First-principles data

Compound & Space group & Method & Result \\
\hline
Pt$_{2}$MnSc & P4/mmm & GGA-PBEsol & lowest optical phonon frequency at Γ (imaginary shown as negative) 95.83 cm^-1 \\
CuScP$_{2}$Se$_{6}$ & P-31c & B3LYP & calculated minimum direct band gap 2.347 eV \\